DFT results

formula & symmetry & case & functional & cleavage energy E$_{cl}$ [J/m^2] \\
\hline
CaS$_5$Sn$_2$ & Pmmn, #59 & atomically thin sheet, layer number N = 1 & r²SCAN+D3(BJ) & 0.3 \\